| crystal | space group | theory | result |
|---|---|---|---|
| monoclinic Na2NiPuO6 | P21/c, monoclinic | hybrid DFT (HSE06) | calculated smallest valence-to-conduction band separation at the same k-point 1.37 eV |
| tetragonal CsNa2BN2 | I4/mmm, tetragonal | hybrid DFT (HSE06) | calculated smallest valence-to-conduction band separation at the same k-point 3.74 eV; calculated band gap with SOC 3.57 eV |